{"formula": "CoNiSi2", "sg": "P21", "case": "+5.4% shear strain between [010] and [001]", "xc": "DFT (r2SCAN)", "average nearest-neighbor distance [Å]": 2.306, "shortest Si–neighbor distance in the first coordination shell [Å]": 2.268, "longest Si–neighbour distance in the first coordination sphere [Å]": 2.813}
{"formula": "monoclinic Pt₃Co", "sg": "C2/m, no. 12", "case": "UUD spin structure", "xc": "DFT (PBEsol)", "average nearest-neighbor distance [Å]": 2.665}
{"formula": "monoclinic Mo₄MgCa₃O₁₆", "sg": "C2, no. 5", "case": "shear strain of +3% between the [001] and [010] directions", "xc": "DFT (r2SCAN)", "average nearest-neighbor distance [Å]": 1.886, "shortest Mo–neighbor distance in the first coordination shell [Å]": 1.754}
{"formula": "HgZnSeTe", "sg": "Pmm2", "case": "on the lattice of CdZnSeTe", "xc": "DFT (PBEsol)", "average nearest-neighbor distance [Å]": 2.555, "mean distance d_avg of the 4 nearest atoms from the Hg site [Å]": 2.715}
{"formula": "rhombohedral Sr₄Te₃", "sg": "R-3m, no. 166", "case": "uniaxially strained by -2.4% along [1-100], zero transverse strain", "xc": "DFT (r2SCAN)", "average nearest-neighbor distance [Å]": 3.300, "shortest Sr–neighbor distance in the first coordination shell [Å]": 3.294, "longest Sr–neighbour distance in the first coordination sphere [Å]": 3.330}
{"formula": "MgNiZn10", "sg": "Imm2", "case": "on the lattice of NiPdZn10", "xc": "DFT (r2SCAN)", "average nearest-neighbor distance [Å]": 2.563, "mean distance d_avg of the 12 nearest atoms from the Mg site [Å]": 2.728}
{"formula": "hexagonal Pt₃Cr", "sg": "P6₃/mmc, no. 194", "case": "↑↓↑↓ spin order", "xc": "DFT (PBEsol)", "average nearest-neighbor distance [Å]": 2.707}
{"formula": "rhombohedral AlIn₄N₄Sb", "sg": "R3m, no. 160", "case": "+2% biaxial (0001) strain at constant perpendicular cell length", "xc": "DFT (r2SCAN)", "average nearest-neighbor distance [Å]": 2.163, "shortest Al–neighbor distance in the first coordination shell [Å]": 1.863, "longest Al–neighbour distance in the first coordination sphere [Å]": 2.056}
{"formula": "orthorhombic molybdenum diphosphide", "sg": "Cmc2₁, no. 36", "case": "uniaxially strained by +1.5% along [100], zero transverse strain", "xc": "DFT (r2SCAN)", "average nearest-neighbor distance [Å]": 2.274, "shortest P–neighbor distance in the first coordination shell [Å]": 2.163, "longest P–neighbour distance in the first coordination sphere [Å]": 2.163}
{"formula": "hexagonal Ni₃TiGe₂", "sg": "P6₃/mmc, no. 194", "case": "uniaxially strained by -2.4% along [0001], zero transverse strain", "xc": "DFT (r2SCAN)", "average nearest-neighbor distance [Å]": 2.419, "shortest Ti–neighbor distance in the first coordination shell [Å]": 2.644, "longest Ti–neighbour distance in the first coordination sphere [Å]": 2.791}
{"formula": "FeCo4Cu3", "sg": "Pmmm", "case": "+3% biaxial strain in the (100) plane, other dimensions held", "xc": "DFT (PBEsol)", "average nearest-neighbor distance [Å]": 2.496, "shortest Fe–neighbor distance in the first coordination shell [Å]": 2.506, "longest Fe–neighbour distance in the first coordination sphere [Å]": 2.556}
{"formula": "orthorhombic NiCoZr₂", "sg": "Amm2, no. 38", "case": "uniaxially strained by -3% along [001], zero transverse strain", "xc": "DFT (r2SCAN)", "average nearest-neighbor distance [Å]": 2.614, "shortest Zr–neighbor distance in the first coordination shell [Å]": 2.621, "longest Zr–neighbour distance in the first coordination sphere [Å]": 2.723}
{"formula": "tetragonal Ti₅Te₄", "sg": "I4/m, no. 87", "case": "uniaxially strained by -3% along [110], zero transverse strain", "xc": "DFT (r2SCAN)", "average nearest-neighbor distance [Å]": 2.765, "shortest Te–neighbor distance in the first coordination shell [Å]": 2.752, "longest Te–neighbour distance in the first coordination sphere [Å]": 2.884}
{"formula": "orthorhombic HoSCl", "sg": "Pmmn, no. 59", "case": "uniaxially strained by +1.5% along [001], zero transverse strain", "xc": "rev-vdW-DF2", "average nearest-neighbor distance [Å]": 2.672, "shortest Ho–neighbor distance in the first coordination shell [Å]": 2.656, "longest Ho–neighbour distance in the first coordination sphere [Å]": 2.741}
{"formula": "trigonal MoCs₂I₃Br₃", "sg": "P-3m1, no. 164", "case": "+2% biaxial (0001) strain at constant perpendicular cell length", "xc": "DFT (r2SCAN)", "average nearest-neighbor distance [Å]": 2.952, "shortest I–neighbor distance in the first coordination shell [Å]": 2.778, "longest I–neighbour distance in the first coordination sphere [Å]": 2.778}
{"formula": "orthorhombic AgCo₄WNb₂", "sg": "Pmmm, no. 47", "case": "uniaxially strained by +3% along [100], zero transverse strain", "xc": "DFT (r2SCAN)", "average nearest-neighbor distance [Å]": 2.603, "shortest Co–neighbor distance in the first coordination shell [Å]": 2.545, "longest Co–neighbour distance in the first coordination sphere [Å]": 2.761}